Computed values

Compound & System & Theory & Remark & Result \\
\hline
splitting of Si(CH$_{3}$)$_{2}$F–OSiH$_{3}$ (a cluster mimicking low-k organosilica) at the Si–O bond by HF$_{2}$⁻ under aqueous conditions & 1 M etchant, 3 more waters treated explicitly, associative channel & LC-ωPBE-D3(BJ)/SMD//B3LYP-D4 & this method missed its lab check & maximum Gibbs energy rise from the reactants or any minimum to a later transition state at 25 °C 66.9 kJ/mol; per-bond log10 TST rate (rate in s⁻¹) for 1 M etchant at T = 25 °C 1.1 \\
rutile-phase TiO$_{2}$ containing 2 Dy in place of Ti and 1 vacant O site per 12 formula units & lowest-energy arrangement identified, zero stress, space group P1, ideal rutile cell setting with a ≤ b & PBEsol on r2SCAN+rVV10 geometries & this method missed its lab check; the rutile cell is partly reconstructed; the rutile cell can't hold a distortion that may lower it & optical dielectric constant ε$_{opt}$ (E ∥ a) 5.83; ion-clamped dielectric constant along b 5.87; c-axis electronic dielectric constant 6.50 \\
cyclopentadiene (C5H6) on the mixed Co/Si termination of CoSi$_{2}$(110) & - & rev-vdW-DF2 & this method missed its lab check on binding energies & harmonic Gibbs free energy of adsorption at 10 Pa and 200 °C -0.15 eV; harmonic Gibbs free energy of adsorption at 10 Pa and 300 °C 0.14 eV; harmonic Gibbs free energy of adsorption at 10 Pa and 400 °C 0.43 eV \\
C site occupied by O in a stack of amorphous HfO$_{2}$ between two Ti$_{3}$AlC(001) contacts & electrode side of interface 1, 2.0 Å from the interface, 6 Ti neighbours, 7.2×10¹³ /cm² & DFT-PBEsol & one site in one model; the oxide holds a little charge at the Fermi level; only its sign was checked against measurements & change in electron barrier height, ΔΦ$_{B}$,n (positive = higher EWF) -0.01 eV \\
gas-phase DEA reaction SiH$_{3}$(SH) + e⁻ → SiH$_{2}$(SH) + H⁻ & - & r2SCAN-D4//ωB97X-D3(BJ) & not checked against measurements & thermochemical reaction threshold ΔE(0 K) 2.93 eV \\
β-Si$_{3}$N$_{4}$(0001) with NH$_{2}$ and NH coverages of 6.0 and 6.0 nm⁻² & band of the antisymmetric C-H stretch of CH3 bonded to N (the 2nd highest in wavenumber of 3 such; one mode per cell) at the reacting site after the step N-H* + HfCp(NMe2)3 → N-Hf(C5H5)(NMe2)2* + HNMe2, simulation cell of 1.5 nm² & rev-vdW-DF2 & the product may have lower forms & ⟨d⟩ of the stretching bonds 1.103 angstrom \\
elemental silicon & Re$_{i}$, spin-polarized, total moment 1 μB at charge state 0 and 2 μB at charge state -1 & DFT (r2SCAN) & the spin is unsure & ΔQ (0/-1) 0.44 amu^½ Å; largest atom displacement on changing charge state, 0/-1 0.02 angstrom \\
substitutional nitrogen (N_O) with additional fluorine near the a-Al$_{2}$O$_{3}$/a-InGaZnO$_{4}$ heterointerface & at a depth of 6.5 Å in amorphous InGaZnO$_{4}$ from interface 1 & DFT (r2SCAN) & one site in one model; a metastable level in HSE06; the glass itself may hold the carrier; includes a wider rearrangement of the stack; the same calculation in HSE06 missed its lab check & +2/+1 CTL referenced to the VBM of amorphous InGaZnO$_{4}$ 1.13 eV; +1/0 CTL referenced to the VBM of amorphous InGaZnO$_{4}$ 1.20 eV \\